First-principles data

rev-vdW-DF2 predicts that CCCCC adspecies on the Si termination of NiSi₂(111) has a d(C_ads–Si_surf), shortest of 1.80 Å, a d(C_ads–Ni_surf), shortest of 2.24 Å and a d_max(C-C) within the adsorbate of 1.37 Å.
HSE06 gives arsenic replacing nitrogen (As_N) in monoclinic ordered Ga₀.₁₂₅Al₀.₈₇₅N (Cm, monoclinic) (ordered alloy, Wyckoff position 2a, neighbors: 3 Al + 1 Ga, mean distance 1.91 Å, elemental reservoirs) (remark: an unsure finite-size correction; not checked against measurements) a formation energy (charge +6, Fermi level at VBM) of 2.53 eV.
r²SCAN+rVV10 predicts that the reaction [C8H20NSi]* + HfCl4 → Cl* + [C8H20NSi]HfCl3* at a full inhibitor layer of butyl(dimethylamino)dimethylsilane (bound by SiMe2(nBu)(NMe2) → SiC8H20N* + ½ H2; 1.3 per nm²) on bare Cu(111) (1.48 nm² cell) has a Hf–N distance between the reacting atoms in the transition state of 2.19 Å, a Hf–Cl distance between the reacting atoms in the transition state of 3.45 Å and a Cl–Cu distance between the reacting atoms in the transition state of 2.39 Å.
ωB97X-D3(BJ) predicts that the pre-reactive complex for gas-phase ligand exchange between WO₂Cl₂ and AlH₃ to form WH(O)₂Cl and AlH₂Cl (calculated as a singlet) has a W–Cl distance (bond broken in the reaction) of 2.29 Å, a Mayer bond order of the reaction's scissile W–Cl bond of 1.10, an Al–H distance (bond broken in the reaction) of 1.83 Å, a Mayer bond order of the reaction's scissile Al–H bond of 0.30, a W–H distance (bond formed in the reaction) of 1.82 Å and a Mayer bond index of the W-H bond that the reaction creates of 0.61.
r²SCAN+rVV10//rev-vdW-DF2 gives the reaction H2* + Cl* → HCl* + H* on Al/Co-terminated CoAl(110) (remark: the same calculation in rev-vdW-DF2 missed its lab check; only an estimate, as no saddle converged; the slab's lower magnetic state isn't used) an ETS − EIS, with the reactants adsorbed separately as the initial state of 1.32 eV.
r²SCAN+rVV10 gives an N atom (in C8H24N4Ta; bonded to 2 C and Ta; N-C 1.45 Å, N-Ta 2.05 Å) of the adsorbed product of the step Ta(NMe2)5 → Ta(NMe2)4* + NMe2* on clean surface of InGaZnO₄ in the amorphous phase (at a coverage of 0.86/nm²) (remark: one small patch, and a learned potential made the glass; the product may have lower forms) a height above the topmost non-hydrogen atom of the adsorbate-free surface of 2.9 Å.
LC-ωPBE-D3(BJ)/SMD//B3LYP-D4 with no outer waters gives the aqueous conversion of [Ag(C3H4N2)(H2O)3]⁺ (roughly tetrahedral, singlet, ligand bound by 1 ring N, protonated at ring N) to [Ag(C3H4N2)(H2O)]⁺ (linear, singlet, ligand bound by 1 ring N, protonated at ring N) (balanced by liquid water; ligand, in any protonation state: pyrazole) (remark: not checked against measurements) a standard Gibbs free energy change at 25 °C of -19.8 kJ/mol.
transition-state theory on r²SCAN+rVV10 predicts that the reaction S-H* + HfCl4 → S-HfCl3* + HCl (first ligand exchange) on zinc-blende ZnS(110), with one H2S for each top Zn, a third of them split into SH and H (1.22 nm² cell) (remark: this method missed its lab check on barriers; the products lie above the transition state) has a log10 of the rate constant in s⁻¹ from the adsorbed state at 400 °C of 7.6.